Computed values

compound & system & theory & remark & reacting Mo–S bond distance at the saddle point [angstrom] & reacting Mo–C bond distance at the saddle point [angstrom] \\
\hline
bare Mo(110) surface & reaction [S]* + Mo(CO)6 → [S]Mo(CO)5* + CO at a full inhibitor layer of benzenethiol (bound by PhSH → C6H5* + S* + ½ H2; 2.0 per nm²), 1.54 nm² cell & r2SCAN+rVV10 & an unconfirmed saddle & 3.95 & 2.82 \\
OH-terminated amorphous Al₂O₃ (7.2 OH nm⁻²) & reaction [CH3S]* + Mo(CO)6 → [CH3S]Mo(CO)5* + CO at a full inhibitor layer of methanethiol (bound by MeSH + OH* → CH3S* + H2O; 4.5 per nm²), 1.11 nm² cell & r2SCAN+rVV10 & one patch of a glass that a learned potential made; the slab has a lower form & 3.29 & 2.99 \\